DFT results

Compound & Space group & System & Functional & Remark & Result \\
\hline
one Cr adatom on freestanding perfect h-BN monolayer with the in-plane lattice expanded by 4% biaxially & - & - & r²SCAN+rVV10 & this method missed its lab check & binding strength at the deepest site, measured from the isolated atom (positive if bound) 0.31 eV; saddle-point energy for passing through, measured from the free-atom limit 4.33 eV; E$_{f}$ at the lowest-energy site (μ_Cr = bulk Cr) 3.44 eV; E$_{TS}$ for penetration vs. bulk Cr 8.08 eV \\
one Ir atom on a free-standing pristine ZrS$_{2}$ monolayer with the octahedral 1T structure & - & - & RPBE on r²SCAN+rVV10 geometries & the same calculation in r2SCAN+rVV10 missed its lab check & binding strength at the deepest site, measured from the isolated atom (positive if bound) 4.57 eV \\
one Pt atom on free-standing monolayer InSe with one Se vacancy in the upper face & - & - & rev-vdW-DF2 on r²SCAN+rVV10 geometries & the same calculation in r2SCAN+rVV10 missed its lab check & binding strength at the deepest site, measured from the isolated atom (positive if bound) 6.73 eV; saddle-point energy for passing through, measured from the free-atom limit -3.83 eV \\
single Hf adatom on free-standing monolayer h-BN with an H-terminated six-atom ring vacancy (6 rim atoms, one H each) & - & - & rev-vdW-DF2 on r²SCAN+rVV10 geometries & the same calculation in r2SCAN+rVV10 missed its lab check; a lower state that displaces an atom of the sheet isn't counted & binding strength at the deepest site, measured from the isolated atom (positive if bound) 1.14 eV; ΔE at the most stable site, relative to an adatom on the defect-free sheet -0.36 eV \\
single Au atom on freestanding graphene with a V3 defect & - & - & rev-vdW-DF2 on r²SCAN+rVV10 geometries & the same calculation in r2SCAN+rVV10 missed its lab check & binding strength at the deepest site, measured from the isolated atom (positive if bound) 4.31 eV; ΔE at the most stable site, relative to an adatom on the defect-free sheet -3.94 eV \\
single Pd adatom on free-standing monolayer h-BN with an H-terminated six-atom ring vacancy (6 rim atoms, one H each) & - & - & rev-vdW-DF2 on r²SCAN+rVV10 geometries & the same calculation in r2SCAN+rVV10 missed its lab check & binding strength at the deepest site, measured from the isolated atom (positive if bound) 1.35 eV; saddle-point energy for passing through, measured from the free-atom limit -1.33 eV; ΔE at the most stable site, relative to an adatom on the defect-free sheet -0.24 eV; energy at the top of the pass-through path measured from the adatom state on the pristine monolayer -0.22 eV \\
Al & Fm-3m & Mn-F pair (Mn on Al's site and F off-centre on a vacant Al site), 108-site supercell, 3.51 Å apart, on lattice sites 4.88 Å apart, sharing 2 host neighbours, F beside 3 Al & PBEsol on rescaled r²SCAN geometries & the same calculation in r2SCAN missed its lab check on indium's pairs in Cu and Ag; takes r2SCAN's k-mesh correction, which is too large for this functional; may include binding to the vacancy beside F; may not be converged with the k-mesh & binding energy of the complex (positive if association is favoured) 0.081 eV \\
isolated Rh atom on free-standing monolayer 1H-MoS$_{2}$ stretched biaxially by 6%, with two closest-spaced S vacancies on opposite faces & - & - & r²SCAN+rVV10 & this method missed its lab check & binding strength at the deepest site, measured from the isolated atom (positive if bound) 6.48 eV; saddle-point energy for passing through, measured from the free-atom limit -6.09 eV; E$_{f}$ at the lowest-energy site (μ_Rh = bulk Rh) -0.69 eV; E$_{TS}$ for penetration vs. bulk Rh -0.30 eV; ΔE at the most stable site, relative to an adatom on the defect-free sheet -3.09 eV; energy at the top of the pass-through path measured from the adatom state on the pristine monolayer -2.70 eV \\
one Ir atom on free-standing monolayer 1H-MoS2 with O in place of both S atoms of one column & - & - & HSE06+rVV10 on r²SCAN+rVV10 geometries & the same calculation in r2SCAN+rVV10 missed its lab check; a site away from the opening is lower & binding strength at the deepest site, measured from the isolated atom (positive if bound) 2.46 eV; ΔE at the most stable site, relative to an adatom on the defect-free sheet 0.57 eV \\
single Ni atom on free-standing ML 1H-WS$_{2}$ with a pair of nearest-neighbour vacant S columns & - & - & RPBE on r²SCAN+rVV10 geometries & the same calculation in r2SCAN+rVV10 missed its lab check & binding strength at the deepest site, measured from the isolated atom (positive if bound) 3.55 eV; saddle-point energy for passing through, measured from the free-atom limit -1.26 eV; ΔE at the most stable site, relative to an adatom on the defect-free sheet -1.18 eV; energy at the top of the pass-through path measured from the adatom state on the pristine monolayer 1.11 eV \\
one Sc atom on free-standing pristine hexagonal bilayer SiO2 & - & - & rev-vdW-DF2 on r²SCAN+rVV10 geometries & the same calculation in r2SCAN+rVV10 missed its lab check & binding strength at the deepest site, measured from the isolated atom (positive if bound) 0.56 eV; saddle-point energy for passing through, measured from the free-atom limit 0.78 eV \\
Fe adatom on a free-standing 1T-HfS$_{2}$ monolayer containing a single top-layer S vacancy & - & - & HSE06+rVV10 on r²SCAN+rVV10 geometries & the same calculation in r2SCAN+rVV10 missed its lab check & binding strength at the deepest site, measured from the isolated atom (positive if bound) 2.90 eV; saddle-point energy for passing through, measured from the free-atom limit -1.14 eV; ΔE at the most stable site, relative to an adatom on the defect-free sheet -0.21 eV; energy at the top of the pass-through path measured from the adatom state on the pristine monolayer 1.55 eV \\
single Li adatom on suspended graphene with one C vacancy, biaxially stretched by 4% & - & - & rev-vdW-DF2 on r²SCAN+rVV10 geometries & the same calculation in r2SCAN+rVV10 missed its lab check & binding strength at the deepest site, measured from the isolated atom (positive if bound) 3.24 eV; saddle-point energy for passing through, measured from the free-atom limit -1.50 eV; ΔE at the most stable site, relative to an adatom on the defect-free sheet -1.56 eV; energy at the top of the pass-through path measured from the adatom state on the pristine monolayer 0.17 eV \\
one Mn atom on free-standing monolayer 1H-MoSe2 with one Se vacancy in the upper face & - & - & RPBE on r²SCAN+rVV10 geometries & the same calculation in r2SCAN+rVV10 missed its lab check & binding strength at the deepest site, measured from the isolated atom (positive if bound) 2.83 eV; saddle-point energy for passing through, measured from the free-atom limit 0.01 eV; ΔE at the most stable site, relative to an adatom on the defect-free sheet -2.66 eV; energy at the top of the pass-through path measured from the adatom state on the pristine monolayer 0.18 eV \\
single Y adatom on a free-standing pristine 1H-MoS$_{2}$ monolayer & - & - & RPBE on r²SCAN+rVV10 geometries & the same calculation in r2SCAN+rVV10 missed its lab check & binding strength at the deepest site, measured from the isolated atom (positive if bound) 1.79 eV; saddle-point energy for passing through, measured from the free-atom limit 2.94 eV \\
one Pb atom on a free-standing pristine ZrS$_{2}$ monolayer with the octahedral 1T structure & - & - & HSE06+rVV10 on r²SCAN+rVV10 geometries & the same calculation in r2SCAN+rVV10 missed its lab check; may not be converged & binding strength at the deepest site, measured from the isolated atom (positive if bound) 2.24 eV; saddle-point energy for passing through, measured from the free-atom limit 2.16 eV \\